{"compound": "AgCaSr", "space_group": "I4mm", "system": "(100)-oriented surface, 9.5 Å film", "method": "optPBE-vdW", "vacuum work function [eV]": 3.21}
{"compound": "AlNi", "space_group": "I4_1/amd", "system": "Ga-for-Al substitution (GaAl), 1 in 18", "method": "MS-B86bl", "remark": "doubtful: it includes the strain energy of another functional's geometry", "substitution energy [eV]": 0.35}
{"compound": "Rh2BaGe2", "space_group": "I4/mmm", "system": "(101)-oriented surface, 11.8 Å film", "method": "r²SCAN+SOC", "γ_surf [J/m2]": 1.27}
{"compound": "CoRh2Se6", "space_group": "C2/m", "system": "(110)-oriented surface, 3.6 Å film", "method": "PBEsol+DMFT", "calculated energy gap [eV]": 0.00}
{"compound": "Ti4BaO6", "space_group": "P4/mmm", "system": "Bi-for-Ti substitution (BiTi) (4-fold site), 1 in 12", "method": "HSE06 hybrid DFT", "electronic DOS in a window of about ±0.4 eV centered on the Fermi energy [states/eV per atom]": 0.207}
{"compound": "V2Mo2S7Se", "space_group": "P3m1", "system": "neutral vacancy on the Mo sublattice (v_Mo) (site 2 of 2), 36-atom cell", "method": "r²SCAN+D3(BJ)", "average outward breathing displacement of the defect's nearest neighbours [Å]": 0.011, "maximum change in position of a host atom [Å]": 0.330}
{"compound": "AlBiS2", "space_group": "R-3m", "system": "(11-20) surface, 5.2 Å film", "method": "rev-vdW-DF2", "calculated energy gap [eV]": 0.00}
{"compound": "AgRbCsSb", "space_group": "P2_1/m", "system": "neutral vacancy on the Cs sublattice (VCs), 32-atom cell", "method": "DD-r²SCANH", "calculated largest energy gap near the Fermi level [eV]": 1.465, "total magnetic moment per cell [Bohr magnetons]": 1, "max. atomic spin moment m_s [Bohr magnetons]": 0.252}